Computed values

Calculations on BaMg2Au4Al (R-3m) with DFT (r2SCAN) yield a resistivity times mean free path along worst axis of 33.0 ×10⁻¹⁶ Ω m².
With DFT (r2SCAN), we obtain for TiAl5 (P6322) a colour CIELAB (L*) of 82, a colour CIELAB (a*) of 2, a colour CIELAB (b*) of 1 and a colour CIELAB (C*) of 2.